Calculated properties

clean amorphous Al2O3 surface, reaction Al* + TiF4(g) → [1 Ti in Al's place, with 1 F adsorbed]* + AlF3(g) at a top Al atom (originally bonded to 3 O), 1.11 nm² surface cell by ωB97M-V//r2SCAN+rVV10 (remark: not checked against measurements; one patch of a glass that a learned potential made) => reaction energy for the conversion step -0.66 eV
bare bixbyite In2O3(111), reaction In* + MoF6(g) → [1 Mo in In's place, with 3 F adsorbed]* + InF3(g) at a top In atom (originally bonded to 5 O), 1.78 nm² cell by rev-vdW-DF2//r2SCAN+rVV10 (remark: not checked against measurements) => reaction energy for the conversion step -0.83 eV
bare (010) surface of β-Ga2O3, reaction Ga* + 2 Zn(CH3)2(g) → [2 Zn in Ga's place, with 1 CH3 adsorbed]* + Ga(CH3)3(g) at a top Ga atom (originally bonded to 3 O), 1.37 nm² surface cell by RPBE//r2SCAN+rVV10 (remark: not checked against measurements; the surface is metastable, as it has a lower form) => reaction energy for the conversion step -1.56 eV
clean w-ZnO(10-10), reaction Zn* + NbCl5(g) → [1 Nb in Zn's place, with 3 Cl adsorbed]* + ZnCl2(g) at a top Zn atom (originally bonded to 3 O), 1.34 nm² surface cell by r2SCAN+rVV10 (remark: not checked against measurements) => reaction energy for the conversion step -3.92 eV
clean m-HfO2(-111), reaction Hf* + TaCl5(g) → [1 Ta in Hf's place, with 1 Cl adsorbed]* + HfCl4(g) at a top Hf atom (originally bonded to 6 O), 1.31 nm² surface cell by ωB97M-V//r2SCAN+rVV10 (remark: not checked against measurements) => reaction energy for the conversion step -1.45 eV
bare bixbyite Y2O3(111), reaction Y* + NbCl5(g) → [1 Nb in Y's place, with 2 Cl adsorbed]* + YCl3(g) at a top Y atom (originally bonded to 5 O), 1.94 nm² cell by ωB97M-V//r2SCAN+rVV10 (remark: not checked against measurements) => reaction energy for the conversion step -5.29 eV
clean NiO(100) surface, reaction Ni* + TaCl5(g) → [1 Ta in Ni's place, with 3 Cl adsorbed]* + NiCl2(g) at a top Ni atom (originally bonded to 5 O), 1.38 nm² surface cell by r2SCAN+rVV10 (remark: not checked against measurements) => reaction energy for the conversion step -2.05 eV
bare rutile SnO2(110), reaction Sn* + TiCl4(g) → [1 Ti in Sn's place]* + SnCl4(g) at a top Sn atom (originally bonded to 5 O), 1.29 nm² cell by HSE06-D3(BJ)//r2SCAN+rVV10 (remark: not checked against measurements; sensitive to the slab's thickness) => reaction energy for the conversion step -0.80 eV
bare anatase TiO2(101) surface, reaction Ti* + 2 AlCl3(g) → [2 Al in Ti's place, with 2 Cl adsorbed]* + TiCl4(g) at a top Ti atom (originally bonded to 5 O), 1.55 nm² surface cell by r2SCAN+rVV10 (remark: not checked against measurements) => reaction energy for the conversion step -3.54 eV
bare MgO(100), reaction Mg* + In(CH3)3(g) → [1 In in Mg's place, with 1 CH3 adsorbed]* + Mg(CH3)2(g) at a top Mg atom (originally bonded to 5 O), 1.41 nm² cell by rev-vdW-DF2//r2SCAN+rVV10 (remark: not checked against measurements) => reaction energy for the conversion step 2.24 eV
bare monoclinic ZrO2(-111), reaction Zr* + SiCl4(g) → [1 Si in Zr's place]* + ZrCl4(g) at a top Zr atom (originally bonded to 6 O), 1.33 nm² cell by RPBE//r2SCAN+rVV10 (remark: not checked against measurements) => reaction energy for the conversion step 0.36 eV
clean CuO(111) surface, reaction Cu* + SiCl4(g) → [1 Si in Cu's place, with 2 Cl adsorbed]* + CuCl2(g) at a top Cu atom (originally bonded to 3 O), 1.39 nm² surface cell by RPBE//r2SCAN+rVV10 (remark: not checked against measurements; another spin state is close in energy; electrons also move or pair; its electronic state is in doubt; r2SCAN+rVV10 distorts this crystal's cell) => reaction energy for the conversion step -1.37 eV
clean Cu2O(111) surface, reaction Cu* + SiF4(g) → [1 Si in Cu's place, with 3 F adsorbed]* + CuF(g) at a top Cu atom (originally bonded to 1 O), 1.24 nm² surface cell by r2SCAN+rVV10 (remark: not checked against measurements; a state may be metastable; another spin state is close in energy; its electronic state is in doubt; the new atom lies far from the old one's site) => reaction energy for the conversion step 2.83 eV
clean Cr2O3(01-12) surface, reaction Cr* + Al(CH3)3(g) → [1 Al in Cr's place]* + Cr(CH3)3(g) at a top Cr atom (originally bonded to 5 O), 1.32 nm² surface cell by HSE06-D3(BJ)//r2SCAN+rVV10 (remark: not checked against measurements) => reaction energy for the conversion step 0.28 eV
clean (01-12)-oriented α-Fe2O3 slab, reaction Fe* + AlCl3(g) → [1 Al in Fe's place]* + FeCl3(g) at a top Fe atom (originally bonded to 5 O), 1.35 nm² surface cell by rev-vdW-DF2//r2SCAN+rVV10 (remark: not checked against measurements) => reaction energy for the conversion step -0.27 eV
unfunctionalized hexagonal La2O3(0001), reaction La* + TiCl4(g) → [1 Ti in La's place, with 1 Cl adsorbed]* + LaCl3(g) at a top La atom (originally bonded to 6 O), 1.20 nm² surface cell by r2SCAN+rVV10 (remark: not checked against measurements) => reaction energy for the conversion step -0.64 eV